Calculated properties

Task: estimate the HISS result for an O vacancy in the near-interface region of crystalline monoclinic HfO2(001) on amorphous SiO2 (2.5 Å from interface 1 in m-HfO2) (remark: one site in one model; shallow levels aren't counted).
Answer: lowest-energy charge state with the Fermi level at the valence-band maximum of monoclinic HfO2 2 e and lowest-energy charge state with EF at the CBM of monoclinic HfO2 -2 e